At the TM level, Zr3Ti3Ta2N2 (space group Fmmm, orthorhombic) (remark: doubtful: it includes the strain energy of another functional's geometry) shows an alloy formation enthalpy from the Pm-3m parent compounds Ti3TaN and Zr3TaN of 22.21 meV atom⁻¹.